Formula, System, Functional, Remark, "C 1s core-level binding energy (CLBE, from the surface's pre-adsorption vacuum level, aligned to one measured peak) [eV]"
"SiO2(101) (α-cristobalite, single SiOH: 4.9 nm⁻²)", "C atom (in C2H6InO3; bonded to 3 H and In) of the adsorbed product of the step O-InMe2* + O3 → O-InMe(OOOMe)* (earlier: InMe3 binds at O-H and loses Me as CH4), coverage 0.61 per nm²", r²SCAN ΔSCF on r²SCAN+rVV10 geometries, "its lab check passed, but had no case like this; the product may have lower forms", 289.90